DFT results

| Compound | Case | Functional | Isotropic part of the nitrogen-14 hyperfine tensor [MHz] | ¹⁴N anisotropic hyperfine constant b (A∥ = a + 2b) [MHz] | ¹⁴N quadrupole coupling constant e²qQ/h [MHz] | Site spin magnetisation (Voronoi-cell integration) [electrons] |
|---|---|---|---|---|---|---|
| 2H-AlN | substitutional Ag impurity at the Al site, charge -1, spin 1/2, about C3v symmetry, nucleus: N with 3 Al at 1.86 to 1.87 Å and 1 Ag at 2.14 Å, with the most spin | PBEsol on HSE06 geometries | 15.2 | 15.3 | 3.06 | 0.311 |